Calculated properties

compound & symmetry & case & functional & remark & result \\
\hline
Y$_4$LaAl$_5$ & P4/mmm, no. 123 & - & PET-OMat-S (machine-learned potential) & without LO-TO splitting & maximum zone-center phonon frequency (no LO-TO splitting) 227 1/cm \\
Ti$_2$TaAl$_9$ & Fmmm, no. 69 & - & DFT (r2SCAN) & - & electron-phonon resistivity at 300 K 13.9 μΩ-cm \\
GaB$_2$P$_3$ & P3m1, no. 156 & - & SevenNet-0 (machine-learned potential) & without LO-TO splitting & maximum zone-center phonon frequency (no LO-TO splitting) 634 1/cm \\
Ir2CuAl & Fm-3m & - & DFT (r2SCAN) & - & mean density of states in a window of roughly ±0.2 eV centred on E$_F$ 0.900 states/eV per atom; average band velocity magnitude at E$_F$ 4.053 10⁵ m/s \\
Zr$_2$MgAl & Pmmm, no. 47 & - & MS-B86bl & - & formation energy per atom -0.19 eV/atom \\
Mo2NbSb & P42/mmc & - & HSE03+SOC & - & calculated bandgap energy 0.00 eV \\
Na$_2$LiTl$_2$Br$_5$ & C2/m, no. 12 & - & DFT (r2SCAN) & - & volumetric mass density 4.786 g/cm3; avg. NN distance r$_{NN}$ 2.936 Å; cell parameter a 15.65 Å; b-axis length 4.268 Å; c-axis length 11.04 Å; conventional unit-cell parameter β 125.9 degrees \\
Li2Be2PAs & P4mm & - & DFT (r2SCAN) & - & lattice thermal conductivity at room temperature, averaged over x, y and z 6.827 W m⁻¹ K⁻¹; κ$_L$ perpendicular to c at room temperature 8.090 W m⁻¹ K⁻¹; directionally averaged lattice thermal conductivity at room temperature without isotope scattering 6.864 W m⁻¹ K⁻¹ \\
Lu2CrO6 & I-42m & on the lattice of Lu2MoO6 & HSE06+BSE & doubtful & ground-state direct-exciton binding energy 2.004 eV; first bright exciton energy E$_X$ 2.480 eV \\
SnCdS$_2$ & P$\bar{3}$m1, no. 164 & in the SnHgS$_2$ lattice & DFT (PBEsol) & - & mean density of states in a window of roughly ±0.2 eV centred on E$_F$ 0.200 states/eV per atom; average band velocity magnitude at E$_F$ 4.231 10⁵ m/s \\
ordered BeSnP$_{1.5}$Sb$_{0.5}$ & C2, no. 5 & - & DFT (PBEsol) & doubtful: the gap is so narrow that the bands may be inverted & direction-averaged hole mass m$_h$ (harmonic mean) 0.162 m_e \\
KLaGe2O6 & Imm2 & - & LC-ωPBE & doubtful & calculated bandgap energy 7.83 eV \\
Ca$_4$Au$_2$BiP & P2/m, no. 10 & - & DFT (PBEsol) & - & lowest zone-centre optic mode frequency (negative when imaginary) 36.01 1/cm \\
CaAg$_2$La & Fm$\bar{3}$m, no. 225 & in the CaMg$_2$La lattice & LDA (VWN) & - & mean density of states in a window of roughly ±0.2 eV centred on E$_F$ 0.970 states/eV per atom; average band velocity magnitude at E$_F$ 3.686 10⁵ m/s \\
Na$_2$Al$_2$OSe$_3$ & C2, no. 5 & - & MACE-MPA-0+D3(BJ) (machine-learned potential) & - & Voigt–Reuss–Hill shear modulus 16.78 GPa; modulus of elasticity (Hill average) 43.98 GPa; Poisson's ratio (Voigt–Reuss–Hill average) 0.311; longitudinal wave speed c$_L$ in a polycrystal 4.218 km/s; aggregate shear-wave velocity V$_S$ 2.211 km/s; Debye temperature from elastic wave velocities 265.4 K \\
ordered Fr$_2$KI$_{0.5}$Br$_{2.5}$ & Cm, no. 8 & - & r2SCAN+D3(BJ) & doubtful & direction-averaged hole mass m$_h$ (harmonic mean) 2.653 m_e \\